| formula | space group | system | theory | remark | result |
|---|---|---|---|---|---|
| LaPtNiAl | R3m | neutral antisite Ni on the Pt sublattice (Ni_{Pt}), periodic cell with 32 atoms | r²SCAN | - | near-Fermi-level density of states (DOS, window half-width ≈ 0.4 eV) 0.573 states/eV per atom |
| V2O3 | C2/m | (100) surface, 5.0 Å film | r²SCAN | - | average nearest-neighbour interatomic distance 1.897 Å; film thickness t from the outermost nuclear positions 4.493 Å; shortest interatomic distance 1.746 Å |
| CdGaAsS | R3m | (11-20) surface, 12.1 Å film | r²SCAN | - | surface formation energy 0.55 J m⁻² |
| TiRu5Si4 | P4/mmm | - | optPBE-vdW | - | near-Fermi-level density of states (DOS, window half-width ≈ 0.4 eV) 0.275 states/eV per atom |
| Nb2O3 | C2/c | (100) surface, thickness t = 8.2 Å | r2SCAN+D3(BJ)-ATM | doubtful: it includes the strain energy of another functional's geometry | surface formation energy 1.56 J m⁻² |
| Co5Pt2 | C2/m | - | GGA-PBEsol | - | lowest Γ-point phonon frequency excluding acoustic modes (imaginary reported as negative) 98.83 cm^-1 |
| InAlPo2 | I4/mcm | - | PET-MAD-S 1.6 (machine-learned potential) | - | cell volume per atom 34.4 Å^3/atom |
| Y3PtAl3Ge2 | P-62m | (10-10) surface, thickness t = 18.0 Å | GGA-PBEsol | - | near-Fermi-level density of states (DOS, window half-width ≈ 0.2 eV) 0.356 states/eV per atom |